Simulation summary

## hexagonal boron nitride, defect pair of a boron-on-nitrogen antisite and a nitrogen-on-boron antisite, at the measured lattice, charge -1, spin 1/2, about C1 symmetry, nucleus: B with 2 N at 1.44 to 1.49 Å and 1 B at 1.60 Å, with the most spin
PBEsol on HSE06 geometries results
remark: this charge is never the stable one
isotropic hyperfine parameter a for ¹¹B: 0.65 MHz
A_dip(¹¹B) (A∥ = A_iso + 2A_dip): 15.9 MHz
CQ(¹¹B): 2.84 MHz
local spin population from Voronoi analysis: 0.240 electrons

## 4H-SiC (space group P63mc), B on Si's site next to vanadium (V, which isn't a vacancy) on Si's site, 4H polytype, charge -1, spin 1/2, on the hexagonal site of Si and the quasi-cubic site of Si, about C1 symmetry, nucleus: B with 4 C at 1.73 to 1.79 Å, part of the defect, 3.0 Å from the atom with the most spin
PBEsol on HSE06 geometries results
isotropic hyperfine parameter a for ¹¹B: 26.0 MHz
A_dip(¹¹B) (A∥ = A_iso + 2A_dip): 1.71 MHz
CQ(¹¹B): 0.26 MHz
local spin population from Voronoi analysis: 0.016 electrons